Crystal	Space group	System	Method	Remark	Result
tetragonal YZr2N3	I4/mmm, No. 139	-0.5% biaxial strain in the (001) plane	HSE06 hybrid DFT	-	lowest optical phonon at the zone centre (negative if imaginary) 179.9 cm⁻¹
tetragonal Sr4Bi2O	I4mm, No. 107	-	r2SCAN meta-GGA	-	lattice constant a 5.015 Å; lattice constant c 17.70 Å; density 5.853 g/cm³; mean distance to the nearest neighbour 2.906 Å
rhombohedral Ir4Ni	R-3m, No. 166	-3% biaxial strain in the (0001) plane	r2SCAN meta-GGA	-	density of states within about 0.2 eV of the Fermi level 1.083 states/eV per atom; energy relative to the unstrained cell 64.73 meV/atom; mean in-plane stress, positive in tension -27.29 GPa
tetragonal ordered Cd0.5Zn0.5S	I-42d, No. 122	-	r2SCAN+D3(BJ)	-	volume 22 Å³/atom
tetragonal TaNi6Tl	P4/mmm, No. 123	-	MACE-MPA-0 (machine-learned potential)	without LO-TO splitting	highest zone-center phonon frequency 234 cm-1
monoclinic Zn2Pb2SeS3	Pm, No. 6	-	r2SCAN meta-GGA	-	volume 25 Å³/atom
FeS	P4/nmm	-2% uniaxial strain along [100]	r2SCAN meta-GGA	-	density of states within about 0.2 eV of the Fermi level 0.455 states/eV per atom; mean Fermi velocity 3.560 10⁵ m/s
rhombohedral Al4C3	-	-2.4% uniaxial strain along [11-20]	GGA-PBEsol	-	computed smallest direct gap 1.747 eV